Simulation summary

[rev-vdW-DF2] dissociation of adsorbed AlHCl into adsorbed AlCl and H on Ru(0001) (remark: this method missed its lab check): E_TS − E_IS, with the adsorbed reactant as initial state = 0.04 eV
[rev-vdW-DF2] elementary step *SiH → *H + *Si on Mo(321) (remark: this method missed its lab check): E_TS − E_IS, with the adsorbed reactant as initial state = 0.03 eV
[optB88-vdW//rev-vdW-DF2] CCC* + C* formation from the star isomer of C4* on the (111) surface of iridium, star-C4: three bare carbon atoms around a fourth (remark: the same calculation in rev-vdW-DF2 missed its lab check): E_TS − E_IS, with the adsorbed reactant as initial state = 0.72 eV
[r²SCAN+rVV10//rev-vdW-DF2] the reaction Ni(iPr-dad)2* → Ni(iPr-dad)* + iPr-dad* on Si-terminated NiSi2(111), iPr-dad: 1,4-diisopropyl-1,4-diazabutadiene (remark: the same calculation in rev-vdW-DF2 missed its lab check; the path may rise further; only an estimate, as no saddle converged): E_TS − E_IS, with the adsorbed reactant as initial state = 0.80 eV, transition-state energy relative to the gas-phase reactant = -0.59 eV
[rev-vdW-DF2] C₂H₅(a) → CH₃CH(a) + H(a) on NiSi(111)-Ni/Si (remark: this method missed its lab check; the barrier may be too low, as DFT didn't follow the whole path): E_TS − E_IS, with the adsorbed reactant as initial state = 1.36 eV
[optB88-vdW//rev-vdW-DF2] decomposition SiHF₃* → SiHF₂* + F* over Ni-terminated δ-Ni₂Si(100), indexed with b < a < c (remark: the same calculation in rev-vdW-DF2 missed its lab check; it probably has a faster way to split): E_TS − E_IS, with the adsorbed reactant as initial state = 0.80 eV, transition-state energy relative to the gas-phase reactant = -0.19 eV
[rev-vdW-DF2] Al(CH₂CHCH₂)I₂(a) → Al(CH₂CHCH₂)I(a) + I(a) on RhAl(110)-Al/Rh (remark: this method missed its lab check): E_TS − E_IS, with the adsorbed reactant as initial state = 0.01 eV, transition-state energy relative to the gas-phase reactant = -3.50 eV
[r²SCAN+rVV10//rev-vdW-DF2] CHC(a) → C2(a) + H(a) on Al₃Sc(111)-Al/Sc (remark: the same calculation in rev-vdW-DF2 missed its lab check; the surface itself rearranges): E_TS − E_IS, with the adsorbed reactant as initial state = 1.01 eV